DFT results

DFT (r2SCAN) predicts that CdGeTeO6 (space group P312, trigonal) has a D_calc of 6.30 g/cm^3, a decomposition energy (negative if stable) of -41 meV/atom and an E_coh of 4.14 eV/atom.

DFT (r2SCAN) predicts that sodium metaphosphate (NaPO3) (space group P2_1/c, monoclinic) has a D_calc of 2.81 g/cm^3, a decomposition energy (negative if stable) of 21 meV/atom and an E_coh of 4.98 eV/atom. When NaPO3 (P21/c) is measured, the density is 2.5 g/cm³ (Kurrol's salt, monoclinic, single crystal, pycnometry or flotation).

DFT (r2SCAN) gives ScIn3S6 (space group R3, rhombohedral) a D_calc of 4.38 g/cm^3, a decomposition energy (negative if stable) of 38 meV/atom and an E_coh of 3.98 eV/atom.

DFT (r2SCAN) predicts that Sc3C (space group C2/m, monoclinic) has a D_calc of 3.11 g/cm^3, a decomposition energy (negative if stable) of 36 meV/atom, an E_coh of 5.32 eV/atom and a DOS(EF) of 0.84 per eV per atom.

DFT (r2SCAN) predicts that Ag2GeS3 (space group P2_1/c, monoclinic) has a D_calc of 4.67 g/cm^3, a decomposition energy (negative if stable) of 11 meV/atom and an E_coh of 3.37 eV/atom. Experimentally, Ag2GeS3 (orthorhombic, Cmc21) has a density of 4.828 g/cm³ (calculated from lattice parameters, X-ray).

DFT (PBEsol) gives Li2SrAg2 (space group P4/mmm, tetragonal) a D_calc of 4.69 g/cm^3, a decomposition energy (negative if stable) of 21 meV/atom and a DOS(EF) of 0.42 per eV per atom.

DFT (r2SCAN) gives LaZnGe2 (space group P21/m) a D_calc of 6.72 g/cm^3, a decomposition energy (negative if stable) of 26 meV/atom and a DOS(EF) of 0.31 per eV per atom.

r²SCAN+rVV10 gives FeCo3Al2 (space group P-3m1, trigonal) a D_calc of 7.07 g/cm^3, a decomposition energy (negative if stable) of 26 meV/atom, an E_coh of 4.98 eV/atom and a DOS(EF) of 0.32 per eV per atom.

DFT (r2SCAN) predicts that palladium monoselenide (PdSe) (space group P4_2/mmc, tetragonal) has a D_calc of 7.04 g/cm^3, a decomposition energy (negative if stable) of 34 meV/atom and an E_coh of 3.67 eV/atom. As measured, PdSe (P42/m) has a density of 7.8 g/cm³.

r²SCAN+rVV10 predicts that cubic cadmium monosulfide (space group F-43m, cubic) has a D_calc of 4.79 g/cm^3, a decomposition energy (negative if stable) of -393 meV/atom and an E_coh of 2.99 eV/atom. Measurements on it find a density of 4.87 g/cm³ (β, zincblende). Measurements on CdS (P63mc) find a cohesive energy of 2.84 eV per atom (heats of formation).

DFT (r2SCAN) gives Ruddlesden–Popper Sr3Sn2O7 (space group Cmc2_1, orthorhombic) a D_calc of 5.96 g/cm^3, a decomposition energy (negative if stable) of 0 meV/atom and an E_coh of 5.20 eV/atom.

DFT (r2SCAN) predicts that Rb2Cd(CO3)2 (space group R-3m, rhombohedral) has a D_calc of 4.26 g/cm^3, a decomposition energy (negative if stable) of 9 meV/atom and an E_coh of 4.87 eV/atom.